First-principles data

r2SCAN+rVV10 predicts that polar orthorhombic (Pca21) Hf0.5Zr0.5O2 with In on 18.8% of the cation sites and compensating vacancies on 4.69% of the O sites (zero pressure, one Hf13Zr13In6O61 SQS) (remark: the polar phase is strongly distorted; a more distorted form of the stress-free polar phase is lower) has an εr^S (static, mean) of 25.4, a static dielectric constant for E ∥ a (long axis), clamped cell of 22.5, an ε22^S (static) of 25.4 and an εc at fixed strain (static, polar axis) of 28.3.
ωB97M-V//ωB97X-D3(BJ) predicts that the gas-phase ion-pair formation e⁻ + PhEt → Ph⁻ + C2H5⁺ + e⁻ (parent molecule: ethylbenzene) (remark: not checked against measurements) has an Eth (thermochemical, 0 K) of 11.22 eV.
HSE06 on r2SCAN+rVV10 geometries predicts that polar orthorhombic (Pca21) ZrO2 with La on 6.25% of the cation sites and compensating vacancies on 1.56% of the O sites (zero external stress, single Zr30La2O63 SQS cell, lowest-lying free (unconstrained) switching path found, 32-f.u. cell) (remark: not checked against measurements) has an activation barrier for ferroelectric switching of 27.3 meV per formula unit.
rev-vdW-DF2 gives CH3C(C)O on Al-terminated RuAl(100) (remark: this method missed its lab check) an energy of formation from CH4(g), H2O(g) and H2(g) of 2.34 eV.
RPBE//rev-vdW-DF2 gives CH3C overlayer on Ir(111) (slab cell with a surface area of 1.03 nm²) an average formation energy per adsorbate with respect to CH4 and H2 gases, 7.8 adsorbates/nm² of 1.76 eV and an average formation energy per adsorbate with respect to CH4 and H2 gases, 9.7 adsorbates/nm² of 2.21 eV.
transition-state theory on optB88-vdW//r2SCAN+rVV10 predicts that the reaction Si-H* + MoO2Cl2 → Si-Cl* + MoHO2Cl at a full inhibitor layer of butylphosphonic acid (bound by BuPO3H2 + H* → PC4H10O3* + H2; 5.1 per nm²), less one molecule per cell, on Si(100)-(2×1) with two H per dimer, one on each dimer atom (surface cell area 1.18 nm², p = 10 Pa) (remark: not checked against measurements; with estimated vibrations) has an EA (Arrhenius) for volatile product desorption at 400 °C of 1.10 eV and a log10 of the rate coefficient for desorption of the gaseous product in s⁻¹ at 400 °C of 8.5.
CCSD(T)//ωB97X-D3(BJ) gives gas-phase BCl(OH) fragmentation yielding BCl and OH (remark: not checked against measurements) a ΔE_diss(0 K) of 4.48 eV.
r2SCAN meta-GGA gives Al substituting for Cu at the non-ground-state (metastable) Σ5 (310)[001] symmetric tilt boundary in θ-CuAl2 (substituting on the most open Cu site, one antisite atom per 0.91 nm²) (remark: not checked against measurements) a segregation energy relative to a substitutional site in bulk CuAl2 (negative = favorable segregation) of -0.26 eV.
HSE06 (relaxed in HSE06) predicts that H_i in a-In-Ga-Zn-O (In:Ga:Zn = 2:1:1) (model 2 (171 atoms/cell), Fermi level at EC, reservoir ½H2) (remark: a learned potential made the glass; the activation energy is too high, to judge by measurements) has an E_f + Em (lowest formation energy, long-range migration barrier), q = +1 of 0.15 eV.
ωB97M-V without VV10//ωB97X-D3(BJ) predicts that gaseous Hf(NH2)4 (name: tetraamidohafnium) has a μ_tot of 0.00 D.
RPBE gives lattice diffusion of Ga in fcc Al (remark: the same calculation in r2SCAN missed its lab check) a substitutional gallium energy relative to the most stable gallium state there of 0.00 eV and an energy of the Ga–vacancy complex on Al sites above the most stable Ga configuration there of 0.56 eV.
ωB97X-D3(BJ) predicts that the gas-phase reaction PtCl2(CO)2 + HI → PtClI(CO)2 + HCl has a molar activation entropy from infinitely separated reactants along the singlet reaction path at 1 bar and 298 K of -139.7 J/(mol K) and a ΔE_ZPE (singlet TS minus separated reactants) of -3.2 kJ mol⁻¹.
transition-state theory on PBE0-D3(BJ) gives the gas-phase reaction PH2(NHtBu) → PH2(NH2) + Me2C=CH2 (remark: not checked against measurements) a decadic logarithm of k∞ in s⁻¹ at a temperature of 200 °C of -17.2, a decadic logarithm of k∞ in s⁻¹ at a temperature of 300 °C of -11.7 and a decadic logarithm of k∞ in s⁻¹ at a temperature of 400 °C of -7.9.
B2GP-PLYP-D3(BJ)//ωB97X-D3(BJ) gives the gas-phase dissociation BH3(NH3) → BH3 + NH3 (remark: not checked against measurements) a ΔE_diss(0 K) of 1.09 eV.
transition-state theory on r2SCAN+rVV10 gives MoO2Cl2 adsorbed on a full inhibitor layer of acetylacetone (enol) (bound by Hacac + OH* → C5H7O2* + H2O; 3.0 per nm²), less one molecule per cell, on hydroxylated m-ZrO2(-111) surface (4.5 bridging OH/nm²) (in-plane cell area 1.33 nm²) (remark: not checked against measurements; the reference layer relaxed to a lower form; with estimated vibrations) an Ea(molecular desorption, 400 °C) in the Arrhenius rate law of 1.33 eV, a log10 A (s⁻¹), molecular desorption, 400 °C of 18.7, a base-10 logarithm of the rate constant for desorption of the intact molecule in s⁻¹ at 250 °C of 5.9, a base-10 logarithm of the rate constant for desorption of the intact molecule in s⁻¹ at 400 °C of 8.7 and a base-10 logarithm of the rate constant for desorption of the intact molecule in s⁻¹ at 550 °C of 10.5.
RPBE//rev-vdW-DF2 predicts that CH2C(CH2)NH on Si-terminated CoSi2(111) (remark: the same calculation in rev-vdW-DF2 missed its lab check) has an energy of formation from CH4(g), NH3(g) and H2(g) of 3.91 eV.
HSE06 hybrid DFT gives F on O's site next to interstitial H in monoclinic HfO2 in P21/c (on the O site with 3 Hf neighbours at a mean 2.08 Å, net spin 0 μB at charge +2 and 1 μB at charge +1) (remark: one charge is never the lowest (negative U); the pair isn't bound at some charges) a configuration-coordinate difference ΔQ between the q = +2 and q = +1 equilibrium geometries of 2.32 amu^½ Å and a max. atomic displacement, +2/+1 of 0.19 Å.
r2SCAN meta-GGA gives wurtzite AlN with 8.33% Sc on the cation sublattice (zero pressure, one Al44Sc4N48 SQS) a static k value perpendicular to the c-axis at fixed strain of 8.21 and a static dielectric tensor component ε33 at fixed strain of 10.01.
r2SCAN ΔSCF on HSE06 geometries predicts that a Si atom (bonded to 3 C at 1.86 to 1.99 Å; 1.8 Å from the defect's centre; 2.4 Å into the 4H-SiC from the interface) at a C vacancy (charge 0; 3.8 Å into the 4H-SiC from the interface) in a stack of SiO2 on (11-20) 4H-SiC (remark: atoms' shifts narrowly missed their lab check; one small model of the interface; the frozen core made Si's shifts 12% too large in test molecules) has a Si 2p CLS vs. the mean BE inside defect-free 4H-SiC of -0.39 eV.
r2SCAN meta-GGA gives a Bi substitutional on Ti (Bi_Ti) in anatase (TiO2) (charge +1, atom: Ti with 6 O at 1.92 to 2.00 Å, 4.9 Å from the defect) a ground-state q_Bader(Ti) of 2.33 e and a change in Ti Bader charge relative to the perfect crystal of 0.00 e.
r2SCAN+rVV10 predicts that an unsupported (110) slab of rutile GeO2 (space group P42/mnm) containing 4 cation layers (bare surfaces) (remark: not checked against measurements) has an effective coordination number in cation layer 1 from the surface, averaged over both faces of 5.3 and an effective coordination number in cation layer 2 from the surface, averaged over both faces of 5.9.
ωB97M-V//PBE0-D3(BJ) gives the gas-phase reaction ScCl3(NH2Me) → ScCl3 + MeNH2 (remark: not checked against measurements) a bond dissociation enthalpy (BDE) at 298 K of 166.2 kJ mol⁻¹, a ΔG_rxn at 298 K and 1 bar of 122 kJ mol⁻¹, a ΔG_rxn at 500 K and 1 bar of 90 kJ mol⁻¹ and a ΔG_rxn at 700 K and 1 bar of 58 kJ mol⁻¹.
r2SCAN+rVV10 gives CoCp2 adsorbed on fluorinated α-Al2O3(0001), with 15.3 bridging F per nm² (coverage 0.73 per nm², intact) (remark: not checked against measurements) an adsorption energy (negative if bound) of -0.40 eV.
r2SCAN meta-GGA predicts that an In atom (neighbours O at 2.11, 2.13, 2.14, 2.18, 2.22 and 2.28 Å; nearest metal In at 3.16 Å; 2.71 Å from the defect) at interstitial H (charge +1; as a hydroxyl; nearest metals In at 2.4 Å, Ga at 2.7 Å, In at 2.7 Å, In at 2.8 Å and In at 2.9 Å) in indium gallium oxide (amorphous, 3 In per 1 Ga) (remark: not checked against measurements; a learned potential made the glass; without the cell's charged background, about 0.2 eV higher per unit of positive charge; with the core hole its sign may differ) has an In 1s binding energy shift in the initial-state approximation, relative to the In mean in the pristine film of -0.13 eV and a ΔEB(In 1s, initial state) with respect to the same site in the defect-free cell of 0.39 eV.